DFT results

At the SevenNet-l3i5 (machine-learned potential) level, tetragonal Hf2MnPt9 (P4/mmm) shows an elastic stiffness coefficient c44 of 78.90 GPa, a ν (Hill average) of 0.350, a longitudinal sound velocity v_l (polycrystalline) of 4.072 km/s, a v_t (polycrystal) of 1.958 km/s and a Debye temperature from elastic constants of 258.9 K.
At the HSE06 level, rhombohedral GeSb6S10 (R-3m) (+3% biaxial strain in the (0001) plane, other dimensions held) shows a computed E_g^dir of 0.929 eV.
According to r2SCAN, tetragonal Zr8W (I4/mmm) (-0.5% biaxial strain in the (001) plane) has a mean atomic volume of 22.1 Å3/atom.
At the RPA@r2SCAN level, hexagonal palladium monotelluride (PdTe) (P63mc) shows an enthalpy of formation of -0.05 eV per atom. Experimentally, PdTe (kotulskite, P63/mmc) has a formation enthalpy of -37.7 kJ/mol, or -0.195 eV/atom (298.15 K).
According to mBEEF, NaAcFeH6 (P3m1) has a mean atomic volume of 10.5 Å3/atom.
At the PBEsol level, SnGeO4 (Cmmm) (+1.2% biaxial strain in the (100) plane) shows a computed energy band gap of 0.77 eV.
At the HSE06 level, tetragonal HfScIr2 (P42/mmc) (+2.4% uniaxial strain along [100]) shows a mean atomic volume of 17.0 Å3/atom.
According to LDA+U, MgNi2O4 (I41/a) (no spin) (remark: doubtful: it includes the strain energy of another functional's geometry) has an E − E(FM start) of 1012 meV per Ni atom.
At the HSE06+D3 level, tetragonal CClN (I4mm) (at 4 GPa) shows a lattice parameter along the a axis of 4.479 Å, a lattice parameter c of 5.451 Å, a mass density of 1.867 g/cm³, an average nearest-neighbor distance of 1.301 Å and a d_avg (Cl site to first-shell neighbours) of 1.593 Å.
According to LAK, V2SnO6 (P-31m) (spins alternating (0001) planes) has a density of electronic states g(E) within roughly 0.4 eV on either side of the Fermi level of 0.420 states/eV per atom and a maximum spin magnetic moment on a single atom of 1.006 Bohr magnetons.
According to HSE06, Ba2Pb4HfO8 (I4/mmm) has a computed energy band gap of 1.80 eV.
According to LDA, trigonal CoCu3C6N6 (P-31m) (on the lattice of CoAg3C6N6) has a hole effective mass (harmonic mean over directions) of 2.259 m₀.
At the r2SCAN+D3(BJ) level, monoclinic C5FeO5 (C2/c) shows a computed energy band gap of 3.87 eV.
At the GAM level, monoclinic ordered PbZn0.5Hg0.5Te2 (P2/m) (at 1.5 GPa) shows a density of electronic states g(E) within roughly 0.2 eV on either side of the Fermi level of 0.252 states/eV per atom.
According to r2SCAN, cubic Hf6NiPt (Pm-3) (on the lattice of Nb6NiPt) has an average nearest-neighbor distance of 2.607 Å and a mean distance between the hafnium site and the 14 closest atoms of 2.978 Å.
At the MACE-MPA-0 (machine-learned potential) level, monoclinic YSO (Cm) shows a Hill shear modulus of 31.34 GPa, a Hill-averaged Young's modulus of 84.22 GPa, a ν (Hill average) of 0.344, a longitudinal sound velocity v_l (polycrystalline) of 5.670 km/s, a v_t (polycrystal) of 2.767 km/s and a Debye temperature from elastic constants of 349.8 K.